Calculated properties

Calculations on a Si dangling bond (backed by two Ge and one Si) with added S near the interface of HfO2/SiO2 on Si0.75Ge0.25(001) strained to Si (0.6 Å into the Si0.75Ge0.25 from interface 4, the lower (001) face of Si0.75Ge0.25 against SiO2) with TASK (remark: one site in one model; shallow levels aren't counted; a lower structure may be missing; the passivant also bonds to other atoms) yield a stable charge from the valence band maximum to the conduction band minimum of Si0.75Ge0.25 of -1 e.

When Si (Fd-3m) is measured, the defect level above the valence band is 0.77 eV (for Ni, 300 K, acceptor). With DFT-HSE06, we obtain for Ni on Si's site in diamond cubic Si (Fd-3m) (in its lowest form at each charge) (remark: the spin is unsure) an E(0/−1) - E_VBM of 0.63 eV, a shift per unit pressure of the (0/-1) defect level measured from the valence band edge, E_T − E_V of 7 meV/GPa and a pressure derivative of the (0/-1) level depth below the conduction-band minimum of -24 meV/GPa.

Calculations on a pair of neutral Co and Os atoms in vacuum (lowest electronic state found, head-on collision, by centre-of-mass energy) with scalar-relativistic MP2 (remark: not checked against measurements; lacks spin-orbit coupling, which matters here; far from CCSD(T), as second order isn't enough) yield a r_min at 10 eV of 1.415 angstrom and a r_min at 30 eV of 1.264 angstrom.

Calculations on polar Pca2₁ HfO2 containing Co on 6.25% of cation sites together with compensating O-site vacancies on 3.12% of O sites (stress-free, one quasi-random Hf30Co2O62 cell) with DFT-PBEsol (remark: not checked against measurements) yield a tr(ε_∞)/3 of 5.17.

Calculations on the reaction Si-F + H2 → Si-H + HF of one molecule with one Si-F bond in FSG (SiOF) with 7 at.% F (modeled as Si36F8O68) (at one 1.58 Å bond picked for a low product, with the attacked Si bonded to 1 F and 3 O, and the leaving F to 1 Si) with transition-state theory on r2SCAN+rVV10 (remark: not checked against measurements; the glass is a bond-switching model; no tunnelling or back reaction) yield a log₁₀ A (pre-exponential factor A in s⁻¹, with zero-point correction, 900 °C) of 11.3.

Calculations on the reaction Al-O + NH3 → Al-NH2 + H-O of one molecule with one Al-O bond in amorphous Al2O3 (at the bond with the lowest transition state found) with r2SCAN+rVV10 (remark: barely checked against measurements; a learned potential made the glass; probably about 0.2 eV too low, to judge by coupled cluster on molecules; the search is unsure in glasses with a metal; the molecule may have easier ways to react) yield an E_a (from the molecule's lowest state next to the bond) of 0.80 eV.

Calculations on the gas-phase dissociative electron attachment e⁻ + AlCl(NEt2) → Al(NEt2) + Cl⁻ with ωB97M-V//ωB97X-D3(BJ) (remark: not checked against measurements) yield a thermochemical threshold E_th(0 K) of -0.38 eV.

With DFT-PBEsol, we obtain for the clean GaN(10-10) surface with an adsorbed Cu_2 cluster (lowest form found, unreacted with the surface) (remark: the same calculation in r2SCAN+rVV10 missed its lab check; the flat form isn't level) a cluster binding energy per atom vs. separated adatoms on the surface (positive = bound) of 0.43 eV, a binding energy of one atom to the rest of the adsorbed cluster, relative to an isolated adatom (positive if bound) of 0.86 eV, an excess energy per atom relative to the bulk metal of 1.26 eV and an E_b/n relative to isolated gas-phase atoms (positive = bound) of 2.82 eV.

With HSE06 on r2SCAN+rVV10 geometries, we obtain for planar-constrained hexagonal h-ZnO with 50% of the cations replaced by Mg (clamped to the wurtzite phase's (0001) plane at 0% biaxial strain, one quasi-random Zn24Mg24O48 cell) (remark: not checked against measurements) a valence-band edge referenced to that of the wurtzite film, with anion-site alignment of 0.21 eV and a bottom of the conduction band relative to that in the wurtzite film after aligning at the anion sites of 0.58 eV.

With scalar-relativistic PBE0, we obtain for a pair of neutral Kr and Pt atoms in vacuum (lowest electronic state found, relative to the separate atoms) (remark: not checked against measurements) an interatomic potential energy U(r) at r = 0.35 Å of 9562.1 eV, an interatomic potential energy U(r) at r = 0.4 Å of 6586.8 eV, an interatomic potential energy U(r) at r = 0.45 Å of 4643.1 eV, an interatomic potential energy U(r) at r = 0.5 Å of 3299.6 eV, an interatomic potential energy U(r) at r = 0.6 Å of 1748.1 eV and an interatomic potential energy U(r) at r = 0.7 Å of 1004.6 eV.

With LAK + Boltzmann transport with a constant mean free path, we obtain for Zn3La2Ge6 (Cmcm) (r2SCAN structure, axes c < a < b) (remark: the same calculation in r2SCAN missed its lab check; so anisotropic that a polycrystal's value can lie far from the mean) an ordinary Hall coefficient R_0 at 295 K in a weak field parallel to a (negative for electron-like carriers) of -26.1 ×10⁻¹⁰ m³/C, an ordinary R_H (B ∥ b, B → 0, 295 K) of 18.8 ×10⁻¹⁰ m³/C, a weak-field ordinary Hall constant at 295 K for a c-axis field (positive if hole-like) of -28.0 ×10⁻¹⁰ m³/C and a direction-averaged ordinary low-field Hall coefficient R_H at 295 K (negative for electrons) of -11.8 ×10⁻¹⁰ m³/C.

Calculations on dicarbonyl(methylcyclopentadienyl)(nitrosyl)molybdenum adsorbed on a full inhibitor layer of acetylacetone (enol) (bound by Hacac → C5H7O2* + ½ H2; 2.7 per nm²), less one molecule per cell, on bare W(110) (1.48 nm² cell) with transition-state theory on r2SCAN+rVV10 (remark: not checked against measurements; the adsorbed molecule has taken so much charge that it has all but reacted; with estimated vibrations) yield an Arrhenius E_des for intact molecular desorption at 250 °C of 6.56 eV, a lg(A/s⁻¹) for desorption of the undissociated molecule, T = 250 °C of 22.1, a log10 of the rate constant for non-dissociative desorption in s⁻¹ at 150 °C of -56.1, a log10 of the rate constant for non-dissociative desorption in s⁻¹ at 250 °C of -41.1 and a log10 of the rate constant for non-dissociative desorption in s⁻¹ at 350 °C of -31.0.